Computed values

As measured, HgO (Pnma) has a refractive index of 2.5 (montroydite, orthorhombic, at 589 nm, single value). montroydite (HgO) was studied in r2SCAN+D3(BJ), where its onset of strong absorption (10 per μm) equals 2.829 eV, its reflectance at 589 nm equals 21.77 %, its refractive index at 589 nm equals 2.727, its extinction coefficient at 589 nm equals 0.229, its refractive index at 193 nm equals 1.805 and its extinction coefficient at 193 nm equals 1.060.